Calculated properties

Calculations on the gas-phase reaction InH2(vinyl) → InH + C2H4 with ωB97M-V//PBE0-D3(BJ) (remark: not checked against measurements) yield a ΔH^‡(298 K), single step of 232.3 kJ/mol, a single-step barrier height in Gibbs free energy at 298 K and 1 bar of 231 kJ/mol, a single-step barrier height in Gibbs free energy at 500 K and 1 bar of 231 kJ/mol and a single-step barrier height in Gibbs free energy at 700 K and 1 bar of 231 kJ/mol.
Calculations on the aqueous cleavage of the Sb-O bond of Sb(OH)2-OSb(OH)2 (a cluster model of the native oxide of a III-V compound of Sb) by acid hydrolysis with H3O⁺ (microsolvated by 3 extra waters, 1 mol/L etchant, associative route) with PBE0-D3(BJ)/SMD//B3LYP-D4 (remark: this method missed its lab check; in ωB97M-V/SMD it lies below a neighboring minimum, so is no barrier from that side; probably too high, as the hydronium must stay beside the bond) yield a relative Gibbs energy of TS1 (Sb-O formation, 25 °C, separated reactants taken as zero) of 10.4 kJ/mol.
Calculations on ZrO2 (space group No. 137) (tetragonal structure, in shear on (010) along [001], other stresses relaxed) with r²SCAN yield an initial shear modulus of 27.7 GPa.
Calculations on [B(HO2)(OH)2] dissolved in water (trigonal planar, singlet, ligand bound by 1 O, protonated at O; ligand, in any protonation state: peroxide) with ωB97M-V/SMD//B3LYP-D4 with no outer waters yield an IAO charge on B of 1.01 e, a q_IAO(HO2 ligand) of -0.38 e, a mean IAO charge of the hydroxo ligands of -0.32 e and a most positive H atomic charge (IAO) of 0.437 e.
With ωB97M-V//ωB97X-D3(BJ), we obtain for the gas-phase dissociative ionization e⁻ + TeH(OEt) → TeH + OEt⁺ (rearranged) + 2 e⁻ (remark: not checked against measurements) a minimum energy thermochemically required for the reaction at 0 K of 8.20 eV.
With transition-state theory with Eckart tunneling on CCSD(T)//ωB97X-D3(BJ), we obtain for the gas-phase abstraction pathway from MoOF4 + CH3 to MoOF3 + CH3F (remark: not checked against measurements; its basis overbinds saddles with such heavy atoms, so the barrier is probably too low) a common logarithm of the high-pressure limiting rate coefficient in cm³ molecule⁻¹ s⁻¹ at 100 °C of -22.0, a common logarithm of the high-pressure limiting rate coefficient in cm³ molecule⁻¹ s⁻¹ at 200 °C of -19.9, a common logarithm of the high-pressure limiting rate coefficient in cm³ molecule⁻¹ s⁻¹ at 300 °C of -18.5 and a common logarithm of the high-pressure limiting rate coefficient in cm³ molecule⁻¹ s⁻¹ at 400 °C of -17.5.
Calculations on the point defect Ti_i in β-Si3N4 (space group No. 176) (spin-polarized, total moment 2 μB at charge state 0 and 1 μB at charge state -1, not the lowest-energy structure but a metastable one at charge state -1) with DD-r2SCAN (remark: one charge is never the lowest (negative U); such values missed their lab check) yield a Franck–Condon shift d_FC in charge state 0, from the geometry of charge state -1 of 0.66 eV, a Huang–Rhys S of the final charge state 0 after a vertical transition at the geometry of charge state -1 of 13, an effective harmonic phonon energy of the q = 0 potential energy curve in the 0/-1 configuration coordinate diagram of 42 meV, a Franck–Condon shift d_FC in charge state -1, from the geometry of charge state 0 of 0.59 eV, a Huang–Rhys S of the final charge state -1 after a vertical transition at the geometry of charge state 0 of 12 and an effective harmonic phonon energy of the q = -1 potential energy curve in the 0/-1 configuration coordinate diagram of 38 meV.
With ωB97M-V//ωB97X-D3(BJ), we obtain for gaseous CoO(OH) (name: hydroxooxocobalt) an energy change of the anion on relaxation from the neutral geometry of -0.07 eV.
With HSE06 on r2SCAN geometries, we obtain for an In atom (bonded to 6 O; 3.73 Å from the defect) at an O vacancy (charge 0; the missing O was bonded to 4 In; nearest metals In at 1.9 Å, In at 2.1 Å, In at 2.2 Å, In at 2.6 Å and In at 3.6 Å) in indium gallium oxide (amorphous, 2 In per 1 Ga) (remark: such values missed their lab check, which had only other elements; a learned potential made the glass; it may ionize in a larger cell) a nuclear quadrupole interaction constant C_Q(¹¹⁵In) of -203 MHz.
With PBEsol, we obtain for wurtzite GaN with Ca on 8.33% of the cation sites and Zr on 8.33% of the cation sites (stress-free, one quasi-random Ga40Ca4Zr4N48 cell) (remark: not checked against measurements) a lattice parameter a of 3.269 Å and a cell length c of 5.232 Å.
Calculations on an inhibitor layer of benzoic acid (bound by PhCOOH → C7H5O2* + ½ H2) on Cu (111), bare (1.48 nm² supercell) with rev-vdW-DF2//r2SCAN+rVV10 (remark: r2SCAN+rVV10 missed its lab check on layers' densities and losses) yield a coverage-dependent reaction energy per added molecule (4 to 4.7 molecules per nm²) of -0.88 eV, a coverage-dependent reaction energy per added molecule (4.7 to 5.4 molecules per nm²) of -0.04 eV and a coverage-dependent reaction energy per added molecule (5.4 to 6.1 molecules per nm²) of 2.63 eV.
Calculations on free-standing monolayer ZrNCl (β) with HSE06 (remark: such values missed their lab check) yield an E_V relative to E_vac of -7.43 eV.
Calculations on an H atom (neighbours Ga at 1.61 Å (which has 3 O), Zn at 2.04 Å (4 O), Zn at 2.21 Å (4 O); nearest O at 2.52 and 2.60 Å) at an O vacancy holding two H (charge 0; as two H on metals; the missing O was bonded to 2 Ga and 1 Zn; nearest metals Zn at 1.9 Å, Ga at 1.9 Å, Ga at 2.1 Å, Ga at 3.0 Å and Ga at 3.1 Å) in In-Ga-Zn oxide (amorphous, 1:1:4 metal atomic ratio) with LAK on r2SCAN geometries (remark: such values missed their lab check, which had only other elements; a learned potential made the glass; includes a lasting rearrangement of the glass) yield a ²H QCC (C_Q) of 0.067 MHz and a η_Q of 0.20.
With ωB97M-V//ωB97X-D3(BJ), we obtain for the gas-phase dissociation Al(iBu) → Al + iBu (remark: not checked against measurements) a bond dissociation energy D_0 of 2.87 eV.
With rev-vdW-DF2, we obtain for the surface reaction CH3CH(CH)NCHCNC(CH2)CH2(ads) + O(ads) → CH3CH(C)NCHCNC(CH2)CH2(ads) + OH(ads) on Ni(111) (remark: not checked against measurements) an energy change of the surface reaction, each species adsorbed on its own of 0.08 eV.
With r2SCAN+rVV10, we obtain for rutile-type TiO2 with 1 Sc and 1 Ta substituted on the Ti sublattice per 16-formula-unit cell (lowest arrangement found, stress-free, space group Fmm2, the ideal rutile cell's axes a ≤ b) (remark: not checked against measurements; its symmetry isn't settled) a lattice parameter a of 4.605 Å, a lattice constant b of 4.605 Å, a unit-cell dimension c of 2.975 Å, a formula-unit volume of 31.55 Å^3 and a largest absolute difference between a cell angle and 90° of 0.1 °.